Calculated properties

- amorphous InGaZnO4 (cooled at 270 K/ps), O atom (bonded to 1 In and 2 Ga; 3.78 Å from the defect) at an O vacancy (charge +2; the missing O was bonded to 1 Ga and 2 Zn; nearest metals Zn at 2.2 Å, Zn at 2.4 Å, Ga at 2.5 Å, Ga at 2.7 Å and Ga at 2.7 Å): r²SCAN (remark: such values missed their lab check; a learned potential made the glass; includes a lasting rearrangement of the glass) ¹⁷O quadrupole coupling C_Q (eQV_zz/h) 4.69 MHz, EFG asymmetry parameter η 0.77